| crystal | space group | case | functional | remark | energy difference ΔE vs. the rutile-type polymorph [meV atom⁻¹] |
|---|---|---|---|---|---|
| RuO2 | Pa-3, No. 205 | - | PBE | doubtful: it includes the strain energy of another functional's geometry | 75.80 |
| fluorite TiO2 | - | - | Buckingham (force field) | - | 193.7 |
| tetragonal GeO2 | - | started as Pnnm | LDA (VWN) | doubtful: it includes the strain energy of another functional's geometry | -0.01 |